Computed values

Within transition-state theory on rev-vdW-DF2//r²SCAN+rVV10, RuO4 adsorbed on a full inhibitor layer of octylphosphonic acid (bound by OctPO3H2 + OH* → PC8H18O3* + H2O; 4.1 per nm²), less one molecule per cell, on OH-terminated amorphous SiO₂ (4.1 OH nm⁻²) (1.45 nm² cell) (remark: not checked against measurements; one patch of a glass that a learned potential made; the reference layer relaxed to a lower form; the slab has a lower form; with estimated vibrations) is found to have an Arrhenius parameter Ea of molecular desorption at 250 °C of 0.36 eV, a log10 of the first-order rate constant for molecular desorption in s⁻¹ at 150 °C of 11.1, a log10 of the first-order rate constant for molecular desorption in s⁻¹ at 250 °C of 11.9 and a log10 of the first-order rate constant for molecular desorption in s⁻¹ at 350 °C of 12.4.

NH3 adsorbed on a full inhibitor layer of acetylacetone (enol) (bound by Hacac → C5H7O2* + ½ H2; 2.7 per nm²) on clean copper (111) surface (1.48 nm² cell) was studied in transition-state theory on optB88-vdW//r²SCAN+rVV10 (remark: r2SCAN+rVV10 missed its lab check on layers' densities and losses; includes a rearrangement of the surface), where its Arrhenius parameter Ea of molecular desorption at 250 °C equals 0.47 eV, its log10 of the first-order rate constant for molecular desorption in s⁻¹ at 150 °C equals 11.1, its log10 of the first-order rate constant for molecular desorption in s⁻¹ at 250 °C equals 12.2 and its log10 of the first-order rate constant for molecular desorption in s⁻¹ at 350 °C equals 12.9.

Within transition-state theory on rev-vdW-DF2//r²SCAN+rVV10, MoF6 adsorbed on OH-terminated amorphous Ta₂O₅ (4.7 OH nm⁻²) (1.27 nm² cell) (remark: not checked against measurements; includes a surface proton's move; one patch of a glass that a learned potential made; the slab has a lower form) is found to have an Arrhenius parameter Ea of molecular desorption at 250 °C of 1.24 eV, a log10 of the first-order rate constant for molecular desorption in s⁻¹ at 150 °C of 3.1, a log10 of the first-order rate constant for molecular desorption in s⁻¹ at 250 °C of 6.0, a log10 of the first-order rate constant for molecular desorption in s⁻¹ at 350 °C of 7.9 and a log10 of the first-order rate constant for molecular desorption in s⁻¹ at 450 °C of 9.3.

H2 adsorbed on a full inhibitor layer of (dimethylamino)trimethylsilane (bound by SiMe3(NMe2) + H* → SiC3H9* + C2H7N; 2.5 per nm²) on OH-terminated amorphous HfO₂ (6.7 OH nm⁻²) (1.19 nm² cell) was studied in transition-state theory on r²SCAN+rVV10 (remark: this method missed its lab check on layers' densities and losses; one patch of a glass that a learned potential made), where its Arrhenius parameter Ea of molecular desorption at 250 °C equals 0.03 eV, its log10(ν_des / s⁻¹) for desorption of the intact molecule at 250 °C equals 13.3, its log10 of the first-order rate constant for molecular desorption in s⁻¹ at 150 °C equals 12.9, its log10 of the first-order rate constant for molecular desorption in s⁻¹ at 250 °C equals 13.0, its log10 of the first-order rate constant for molecular desorption in s⁻¹ at 350 °C equals 13.0 and its log10 of the first-order rate constant for molecular desorption in s⁻¹ at 450 °C equals 13.1.

HfCl4 adsorbed on a full inhibitor layer of methanethiol (bound by MeSH → CH3S* + ½ H2; 6.3 per nm²) on clean ruthenium (0001) surface (1.57 nm² cell) was studied in transition-state theory on optB88-vdW//r²SCAN+rVV10 (remark: not checked against measurements; the inhibitors move aside, over an unknown barrier; with estimated vibrations), where its Arrhenius parameter Ea of molecular desorption at 250 °C equals 0.82 eV, its log10 of the first-order rate constant for molecular desorption in s⁻¹ at 150 °C equals 7.8, its log10 of the first-order rate constant for molecular desorption in s⁻¹ at 250 °C equals 9.7 and its log10 of the first-order rate constant for molecular desorption in s⁻¹ at 350 °C equals 10.9.

Within transition-state theory on HSE06-D3(BJ)//r²SCAN+rVV10, WF6 adsorbed on a full inhibitor layer of aniline (bound by aniline + OH* → C6H6N* + H2O; 4.5 per nm²), less one molecule per cell, on OH-terminated amorphous Al₂O₃ (7.2 OH nm⁻²) (1.11 nm² cell) (remark: not checked against measurements; one patch of a glass that a learned potential made; the slab has a lower form; with estimated vibrations) is found to have an Arrhenius parameter Ea of molecular desorption at 400 °C of 0.63 eV, a log10 of the first-order rate constant for molecular desorption in s⁻¹ at 250 °C of 11.7 and a log10 of the first-order rate constant for molecular desorption in s⁻¹ at 400 °C of 13.0.

Mo(CO)6 adsorbed on a full inhibitor layer of butanal (bound by butanal → C4H8O*; 0.9 per nm²) on a-Si₃N₄ with 4.3 NH₂/nm² and 4.3 NH/nm² (1.16 nm² cell) was studied in transition-state theory on r²SCAN+rVV10 (remark: not checked against measurements; one patch of a glass that a learned potential made; the slab has a lower form; with estimated vibrations), where its Arrhenius parameter Ea of molecular desorption at 250 °C equals 0.48 eV, its log10(ν_des / s⁻¹) for desorption of the intact molecule at 250 °C equals 16.4, its log10 of the first-order rate constant for molecular desorption in s⁻¹ at 150 °C equals 10.7, its log10 of the first-order rate constant for molecular desorption in s⁻¹ at 250 °C equals 11.8 and its log10 of the first-order rate constant for molecular desorption in s⁻¹ at 350 °C equals 12.5.

Mo(C6H6)2 adsorbed on a full inhibitor layer of acetic acid (bound by AcOH → C2H3O2* + ½ H2; 5.6 per nm²), less one molecule per cell, on clean TiN(100) (1.78 nm² cell) was studied in transition-state theory on rev-vdW-DF2//r²SCAN+rVV10 (remark: not checked against measurements; a structure isn't fully relaxed; with estimated vibrations), where its Arrhenius parameter Ea of molecular desorption at 250 °C equals 0.74 eV, its log10 of the first-order rate constant for molecular desorption in s⁻¹ at 150 °C equals 7.6, its log10 of the first-order rate constant for molecular desorption in s⁻¹ at 250 °C equals 9.3 and its log10 of the first-order rate constant for molecular desorption in s⁻¹ at 350 °C equals 10.4.